Computed values

Calculations on Ca3UN4 [P2/c, monoclinic] with r²SCAN yield a per-atom electron population of the occupied U(6d) states of 2.1, an occupied U 6d band center relative to the valence band maximum of -2.31 eV, a per-atom electron population of the occupied U(5f) states of 2.6, an occupied U 5f band center relative to the valence band maximum of -1.02 eV, a per-atom electron population of the occupied N(2p) states of 4.3 and an occupied N 2p band center relative to the valence band maximum of -1.31 eV.